DFT results

formula	symmetry	method	result
Ga5AlSb5As	No. 156	GGA-PBEsol	modulus of rigidity (Hill average) 31.18 GPa; aggregate Young's modulus Y (VRH) 78.35 GPa; c11 99.99 GPa; c12 36.92 GPa; c13 23.73 GPa; c33 114.2 GPa
CsKHgO2	No. 107	SevenNet-l3i5+D3(BJ) (machine-learned potential)	modulus of rigidity (Hill average) 9.88 GPa; aggregate Young's modulus Y (VRH) 26.23 GPa; c11 30.01 GPa; c12 13.68 GPa; c13 24.29 GPa; c33 75.71 GPa
Ga3NPSb	No. 156	MACE-MPA-0 (machine-learned potential)	modulus of rigidity (Hill average) 16.11 GPa; aggregate Young's modulus Y (VRH) 44.27 GPa; c11 70.84 GPa; c12 42.21 GPa; c13 53.26 GPa; c33 105.7 GPa
TaWMo2P4	Amm2	PET-OMat-S (machine-learned potential)	modulus of rigidity (Hill average) 134.5 GPa; aggregate Young's modulus Y (VRH) 332.1 GPa; Poisson's ratio from the Hill-averaged bulk and shear moduli 0.235; longitudinal sound velocity v_l (polycrystalline) 6.399 km s⁻¹; transverse elastic wave velocity in the polycrystal 3.765 km s⁻¹; elastic Debye temperature θ_D 504.9 K
CuGa3As2Se2	No. 115	PET-MAD-S 1.6 (machine-learned potential)	modulus of rigidity (Hill average) 34.02 GPa; aggregate Young's modulus Y (VRH) 86.51 GPa; c11 115.7 GPa; c12 24.80 GPa; c13 48.29 GPa; c33 93.67 GPa
YScZn2Ga2	No. 164	PET-OMAD-S (machine-learned potential)	modulus of rigidity (Hill average) 59.65 GPa; aggregate Young's modulus Y (VRH) 143.7 GPa; c11 181.0 GPa; c12 45.83 GPa; c13 44.27 GPa; c33 114.5 GPa
Co2CuAl5	No. 6	MACE-MPA-0 (machine-learned potential)	modulus of rigidity (Hill average) 58.39 GPa; aggregate Young's modulus Y (VRH) 153.1 GPa; Poisson's ratio from the Hill-averaged bulk and shear moduli 0.311; longitudinal sound velocity v_l (polycrystalline) 6.538 km s⁻¹; transverse elastic wave velocity in the polycrystal 3.424 km s⁻¹; elastic Debye temperature θ_D 482.7 K
LiNbO3-type MgTiO3	No. 161	SevenNet-l3i5 (machine-learned potential)	modulus of rigidity (Hill average) 65.15 GPa; aggregate Young's modulus Y (VRH) 171.3 GPa; c11 283.6 GPa; c12 124.1 GPa; c13 86.60 GPa; c33 238.0 GPa